First-principles data

r²SCAN gives MgNi3P2 [C2/m] a formation energy of -0.61 eV per atom.
HSE06 gives KSnP [R3m] a theoretical energy gap of 1.45 eV.
r²SCAN predicts that Ca3Zr2NbN6 [C2/m] has a 4d-projected electron count per Zr site in the occupied bands of 2.2, an occupied Zr 4d band center relative to the Fermi level of -4.36 eV, a 4d-projected electron count per Nb site in the occupied bands of 3.0, an occupied Nb 4d band center relative to the Fermi level of -4.72 eV, a 2p-projected electron count per N site in the occupied bands of 4.4 and an occupied N 2p band center relative to the Fermi level of -3.92 eV.
r²SCAN predicts that Sr2Ag4AuGa3 [P-4m2] has a theoretical energy gap of 0.00 eV.
r²SCAN+rVV10 gives C14H4S12 [P-1] a me* (DOS) of 3.5 mₑ, an effective conduction band density of states (300 K) of 1.7e+20 cm⁻³, an energy difference between the first and second conduction bands of 0.24 eV, a hole effective mass mh* of 2.1 mₑ, a mdh* of 4.6 mₑ and a VB effective density of states at 300 K of 2.4e+20 cm⁻³.
r²SCAN+rVV10 predicts that C16H12F3NO4S [P-1] has a ⟨V_Bader⟩(C) of 9.6 Å³, a ⟨V_Bader⟩(H) of 6.4 Å³, a ⟨V_Bader⟩(O) of 16.4 Å³, a ⟨V_Bader⟩(N) of 11.5 Å³, a ⟨V_Bader⟩(S) of 6.0 Å³ and a ⟨V_Bader⟩(F) of 15.1 Å³.
r²SCAN predicts that Sr2InIrO6 [P2_1/c] has a mean atomic volume of 13.1 Å³ per atom.
r²SCAN gives TbIrIn [P-62m] an interband part of Im ε(ω) at a photon energy of 0.5 eV of 71, an interband part of Im ε(ω) at a photon energy of 0.75 eV of 68, an interband part of Im ε(ω) at a photon energy of 1 eV of 37, an interband part of Im ε(ω) at a photon energy of 1.25 eV of 27, an interband part of Im ε(ω) at a photon energy of 1.5 eV of 24 and an interband part of Im ε(ω) at a photon energy of 2 eV of 14.